compound  symmetry  system  functional  remark  result
YCu$_{4}$Zn$_{2}$  I4/mmm, No. 139  -  PBEsol  -  compression modulus 117 GPa
AlGeO3  P-31m  -  HSE06  -  calculated energy gap 5.04 eV
Ba$_{3}$Mg$_{3}$AsP$_{2}$H$_{3}$  R3, No. 146  -  SG4  doubtful: it includes the strain energy of another functional's geometry  enthalpy of formation -0.78 eV/atom
sodium tetrathiotantalate (Na$_{3}$TaS$_{4}$)  I$\bar{4}$2m, No. 121  -  HISS  doubtful  hole eff. mass (directional harmonic avg.) 3.182 m0
SrBaAgBi  F$\bar{4}$3m, No. 216  -  LDA  -  wavenumber of the lowest-lying optical phonon at the Brillouin zone centre (negative if imaginary) 53.69 cm⁻¹
ScCu2Ga3  P6/mmm  -  PBEsol  -  atomic volume 15.1 A^3/atom
PdF4  Fdd2  +0.8% biaxial strain in the (001) plane  HISS  -  calculated direct gap E$_{g}$,dir 3.963 eV
ordered In$_{0.2}$Ga$_{0.4}$Al$_{0.4}$Sb  I$\bar{4}$m2, No. 119  -  r2SCAN  -  enthalpy of formation -0.23 eV/atom